First-principles data

Formula	Space group	Case	measured	Method	Result
geikielite (magnesium titanate)	-	-	band gap 3.7 eV (geikielite)	SCAN+rVV10	calculated largest spacing between adjacent energy levels near the Fermi level 4.081 eV; calculated highest occupied to lowest unoccupied eigenvalue gap 4.081 eV
rhombohedral GeBi2Te4	R-3m	Te-site Si (3-fold site), x_Si = 6.25%	undoped GeBi2Te4 (R-3m): band gap 0.2 eV (0 K)	HSE	calculated largest spacing between adjacent energy levels near the Fermi level 0.418 eV; cell spin magnetic moment 0.000 μ_B; max. atomic spin moment m_s 0.000 μ_B